With RPBE on r2SCAN geometries, we obtain for K on Ti's site in amorphous Ti38B25N37 (mean over sites) (remark: not checked against measurements; a learned potential made the glass) an energy of substitution with K and Ti chemical potentials taken from the bulk elements of 4.13 eV. With rev-vdW-DF2//r2SCAN+rVV10, we obtain for the etch step (*O)SiF3 + H(g) → *O• + SiHF3(g) (H• breaking the last Si-O back bond, from the Si side; once the site has reacted with 2 HF) on α-cristobalite SiO₂(101), θ(F) = 4.9 nm⁻² (simulation cell with a 1.63 nm² cross-section parallel to the surface) (remark: not checked against measurements) an E_ads before reaction (negative = bound) of -0.05 eV. Calculations on Au on Si's site next to Te on Si's site in diamond cubic Si in Fd-3m (charge +1, spin 1, about C3v symmetry, nucleus: Si with 4 Si at 2.35 to 2.36 Å, 5.92 Å from the atom with the most spin, mean of 6 alike) with PBEsol on HSE06 geometries (remark: the ground state is unsure; the isotropic part lacks core polarization) yield a ²⁹Si a_iso of -9.95 MHz and an anisotropic ²⁹Si hyperfine constant b (A∥ = a + 2b) of -2.16 MHz. Calculations on the removal of one surface atom as CF4(g) on initially bare 4H-SiC(11-20), after adsorbing 11.2 F per nm² (1.07 nm² cell) with r2SCAN+rVV10 (remark: not checked against measurements; a rebuilt layer, which a real surface needn't reach; an upper bound) yield a minimum removal energy over the sites sampled, any ligands coming from the surface of 9.86 eV. Calculations on a freestanding ZrO₂ membrane with (100) faces and 6 cation layers, derived from the polar oIII polymorph (Pca2_1) (c-polar, 1×2 surface cell (51 Å²), clean faces, 1 Y_Zr + 1 H_i, both at the outermost cation layer) with r2SCAN+rVV10 (remark: this method missed its lab check; the doped film is only metastable; the doped film is only metastable with the dopants in the middle) yield an Y segregation energy relative to the slab centre (negative if favourable) of -1.544 eV per Y. With r2SCAN on r2SCAN+rVV10 geometries, we obtain for the reaction Si-N + CH3OH → Si-OCH3 + H-N of one molecule with one Si-N bond in Si₄₀O₄₀N₁₈C₁₀H₁₄ model of amorphous SiOCN with 11 at.% hydrogen (one typical 1.74 Å Si–N bond, bonded neighbours: 2 O and 2 N for the target Si, 3 Si for the outgoing N, whose back-bonds lie at 107° and 124° to the bond) (remark: barely checked against measurements; the glass is a bond-switching model; probably about 0.2 eV too low, to judge by coupled cluster on molecules) a ΔE‡ (relative to the separated gas molecule and glass) of 2.17 eV and an ETS − E(lowest state of the molecule beside the bond) of 2.58 eV. With HSE06 on r2SCAN geometries, we obtain for a Ga atom (bonded to 5 O; 3.83 Å from the defect) (the lower in coupling of 2 such) at interstitial H (charge -1; as H on metal; nearest metals Ga at 1.8 Å, In at 1.9 Å, Ga at 2.5 Å, Ga at 2.9 Å and Ga at 3.1 Å) in amorphous In-Ga-O with In:Ga = 2:1 (remark: such values missed their lab check; a learned potential made the glass; usually not the lowest form at this charge) a C_Q(⁷¹Ga) of 12.8 MHz. With DFT-r2SCAN, we obtain for Si-substituted InAlP₂ (P-4m2, 3.12% of In atoms replaced, dopant density 3.4×10²⁰ cm⁻³) (ordered alloy phase, periodic dopants in the neutral charge state, undoped r2SCAN lattice vectors, spin-orbit effects omitted) (remark: not checked against measurements; the sampled k-points may miss some valleys) an EF relative to the CB edge (undoped host, equal number of excess electrons, jellium countercharge) of 0.182 eV. With rev-vdW-DF2, we obtain for CH₂C(CH₂)NCHCH(ads) → CH₂C(CH₂)N(ads) + C₂H₂(ads) on NiSi(010) (Ni–Si termination, axis order b < a < c) (remark: not checked against measurements) a surface reaction energy ΔE, each adsorbate in its own cell of -0.18 eV. With DFT-HSE06, we obtain for substitutional Nb on the Ga site in CuAu-I Ga₀.₅Al₀.₅As (ordered alloy, chemical potentials referenced to the elemental phases) (remark: a hybrid suits this metal reservoir poorly; not checked against measurements) a defect formation energy E^f for a mid-gap Fermi level of 1.77 eV, a thermodynamically stable charge state at EF = E_VBM + Eg/2 of 0.00 e, a charge-state +1 formation energy (EF at the VB maximum) of 1.26 eV and a charge-state 0 formation energy (EF at the VB maximum) of 1.77 eV. With HSE06 on r2SCAN geometries, we obtain for Li_i at the 30° B-core Shockley partial in BAs in F4̄3m, no. 216 (Burgers vector 1/6⟨112⟩, line along ⟨110⟩, glide plane (111), core structure: glide set, with its core atoms paired along the line, one defect per 13.5 Å of line) (remark: the same calculation in r2SCAN missed its lab check in Si; includes the potential of a charged line, which depends on the cell) a defect–dislocation binding energy for q = +1, positive for attraction of 0.99 eV. Calculations on a pair made of substitutional N on the As site and a missing Ga atom in zinc-blende GaAs in F4̄3m, no. 216 (global-minimum configuration found for each charge state) with DFT-r2SCAN yield a lowest diagonal component of the elastic dipole tensor in its principal axes, for charge state -3 and a Fermi level at the valence band edge (positive if it swells the crystal) of -16.8 eV, an intermediate principal value of the elastic dipole tensor (positive = expansive) for charge state -3, Fermi level at the VBM of -16.8 eV and a largest principal value of the elastic dipole tensor in charge state -3 with the Fermi level at the VBM (positive for lattice expansion) of -9.3 eV. Calculations on a free-standing (101) film of 6 cation layers cut from tetragonal (P42/nmc) ZrO2 (indexed on a 3.6 × 3.6 × 5.2 Å cell, with 2 H2O taken up on each face, doped with 2 Gd for Zr and 1 O vacancy per 45 Å² cell, dopants in the second cation layer) with r2SCAN+rVV10 (remark: not checked against measurements; includes a lasting rearrangement of the host; sensitive to the arrangement of H; the k-mesh can miss a band edge; 4f levels left out) yield an IP (surface near the dopants) of 6.13 eV, an ionization potential on the side away from the dopants of 6.89 eV, an electron affinity Eea of the film face nearer the dopant atoms of 1.89 eV, an electron affinity Eea of the film face away from the dopants of 2.65 eV and a calculated energy gap (counting any surface states) of 4.24 eV. With r2SCAN on r2SCAN+rVV10 geometries, we obtain for a C atom (in C3H7O; bonded to 3 H and C; one of 2 alike) of reacted iPrOH (split into C3H7O (on Zn) and H (on O)) on hydroxylated wurtzite ZnO(0001), with 5.6 bridging OH per nm² (coverage 0.92 per nm²) (remark: the slab has an unscreened polarization field; other products may be lower) a Bader atomic charge q(C) in the electronic ground state of 0.00 e, a Bader charge on C in the core-hole state, including the charge of the hole of -1.09 e, an adsorbate Bader electron gain in the core-hole state (overstates charge transfer) of 0.13 and a range of initial-state C 1s core-level shifts among like atoms (max − min) of 0.08 eV. With r2SCAN+rVV10//rev-vdW-DF2, we obtain for decomposition of surface-bound Ru(cyclo-CH₂CHCHCHCHCH)(CO)₃ to adsorbed Ru(CO)₃ and adsorbed cyclo-CH₂CHCHCHCHCH on ruthenium (101̄1) (remark: this method puts whole depositions too far uphill; an adsorbate's ring lies on the surface, and has nearly left its metal; a ligand is bound by another atom than usual) a surface reaction energy ΔE, each adsorbate in its own cell of -0.20 eV. Calculations on substitutional Bi on the Ge site in cristobalite-like GeSe₂ in I4̄2d, no. 122 (chemical potentials referenced to the elemental phases) with rev-vdW-DF2 with HSE06 band edges (remark: not converged with the cell's size; not checked against measurements) yield a defect formation energy E^f for a mid-gap Fermi level of 0.83 eV and a thermodynamically stable charge state at EF = E_VBM + Eg/2 of -1 e. With a mean-field microkinetic model on r2SCAN+rVV10//rev-vdW-DF2 (worse than guessing on published processes), we obtain for thermal (non-plasma) ALD of TiSi₂ on the Si/Ti-terminated C54-TiSi₂(131) surface (lattice axes a < b < c), TiF₄ first, then SiH₂Cl₂ (doses: 10 Pa for 2 s then 100 Pa for 10 s, with 5 s purges) (remark: this model missed its lab check; some by-products' volatility is assumed; saturation is unsure, as dense layers rebuild the surface; no growth of TiSi2; that may be false, as this functional puts deposition too far uphill) a net Si deposition per ALD cycle at 200 °C of 0.00 atoms/nm², a net Ti deposition per ALD cycle at 200 °C of 0.00 atoms/nm², a net Si deposition per ALD cycle at 300 °C of 0.00 atoms/nm² and a net Ti deposition per ALD cycle at 300 °C of 0.00 atoms/nm². Calculations on a Si interstitial defect in ordered In₀.₅Al₀.₅P in P4̄m2, no. 115 with r2SCAN with HSE06 band edges (remark: a lower state may be missing; a charge may not be stable) yield a minimum stable charge q_min of -2 e. Calculations on Si₃H₈(ads) → SiH₃SiH₂SiH₂(ads) + H(ads) on iPr-dad-precovered (0.6 nm⁻²) Co/Si-terminated CoSi(100) (1.56 nm² cell, iPr-dad: 1,4-diisopropyl-1,4-diazabutadiene) with r2SCAN+rVV10//rev-vdW-DF2 (remark: the same calculation in rev-vdW-DF2 missed its lab check on clean surfaces' barriers; the slab's lower magnetic state isn't used) yield an apparent activation barrier, referenced to the gas-phase reactant of -3.51 eV. Calculations on substitutional Zr on the Ru site in amorphous Ru₄₆W₂₈N₂₆ (arithmetic mean over sites) with DFT-r2SCAN (remark: not checked against measurements; a learned potential made the glass; the glass settled further at some sites; only 2 sites gave a value) yield an energy of substitution with Zr and Ru chemical potentials taken from the bulk elements of -1.61 eV. Calculations on a surface Al atom (bonded to 3 N, and to N of the adsorbate; 0.1 Å above the adsorbate-free surface's top heavy atom; one of 3 alike) beside reacted ZrCp(NMe2)3 (split into C9H17N2Zr (on Al and N) and C2H6N (on Al)) on clean AlN(101̄0) surface (adsorption density 0.59 nm⁻²) with PBEsol ΔSCF on r2SCAN+rVV10 geometries (remark: its lab check passed, but had no case like this; other products may be lower) yield a ΔEB(Al 2p3/2) relative to the substrate line of 0.01 eV. With r2SCAN+rVV10, we obtain for the removal of one surface atom as AlCl3(g) on rearranged form of amorphous Al2O3 with OH, after replacing 3.6 OH per nm² by Cl (1.11 nm² cell) (remark: not checked against measurements; a rebuilt layer, which a real surface needn't reach; an upper bound; one patch of a glass that a learned potential made) a minimum removal energy over the sites sampled, any ligands coming from the surface of 6.12 eV. Calculations on an ordered monolayer of the thiol C6H6S (R-SH → RS* + ½ H2, R = phenyl) on bare Ti(0001) (3.37 molecules per nm², 1 per cell) with rev-vdW-DF2 (remark: not checked against measurements; r2SCAN+rVV10's magnetism here may be an artefact) yield a substrate work function before coating of 4.59 eV. With r2SCAN+rVV10, we obtain for the reaction Si-C + H2 → Si-H + H-C of one molecule with one Si-C bond in hydrogenated amorphous SiCN with 21 atomic percent hydrogen (simulated as Si₄₆N₃₂C₂₆H₂₈) (pre-reaction complex at one representative 1.9 Å Si–C bond, attacked Si coordinated by 3 N and 1 C, leaving C by 1 H and 3 Si at 87°, 123° and 136° to that bond) (remark: the glass is a bond-switching model) an interatomic distance from the attacked Si center to the leaving-group C of 1.90 angstrom, a Si–H attack distance (target atom to the attacking atom of the molecule) of 4.87 angstrom, a distance between the molecule's attacking and transferred hydrogen atoms of 0.75 angstrom and a C···H distance (leaving atom to transferred atom) of 4.06 angstrom.